DFT results

Crystal  Case  Method  Remark  Result
a-InGaZnO<sub>4</sub> cooled at a rate of 270 × 10¹² K/s  Ga atom (neighbours O at 1.77, 1.85, 1.89 and 1.91 Å; nearest metal Ga at 2.98 Å; 2.09 Å from the defect) at an O vacancy (charge +2; the missing O was bonded to 1 In and 2 Ga; nearest metals Ga at 1.6 Å, Ga at 2.1 Å, In at 2.3 Å, In at 3.3 Å and Zn at 3.6 Å)  r2SCAN meta-GGA  such values missed their lab check; a learned potential made the glass; includes a lasting rearrangement of the glass  quadrupole coupling C_Q of ⁷¹Ga -28.6 MHz; field-gradient asymmetry η 0.67
amorphous indium gallium zinc oxide with an atomic ratio of In:Ga:Zn = 1:3:2  Ga atom (bonded to 4 O at 1.83 to 1.91 Å), pristine, quenched model 2  HSE06 on r2SCAN geometries  such values missed their lab check; a learned potential made the glass  quadrupole coupling C_Q of ⁷¹Ga -15.5 MHz
amorphous In-Ga oxide (In:Ga = 1:2)  Ga atom (bonded to 6 O; 2.51 Å from the defect) at interstitial H (charge +1; as a hydroxyl; nearest metals Ga at 2.5 Å, Ga at 2.5 Å, Ga at 2.7 Å, Ga at 3.3 Å and Ga at 3.5 Å)  HSE06 on r2SCAN geometries  such values missed their lab check; a learned potential made the glass  quadrupole coupling C_Q of ⁷¹Ga 8.2 MHz